Calculated properties

Crystal, System, Functional, Remark, Thermodynamic transition level ε(+4/+3) relative to the valence band maximum of amorphous In₂O₃ [eV], Thermodynamic transition level ε(+3/-1) relative to the valence band maximum of amorphous In₂O₃ [eV]
defect complex of an oxygen vacancy and an added nitrogen atom near the a-HfO₂/a-In₂O₃ heterointerface, "in the amorphous HfO₂, 0.0 Å away from interface 1", HISS, one site in one model; includes a wider rearrangement of the stack; the same calculation in HSE06 missed its lab check, 1.97, 2.35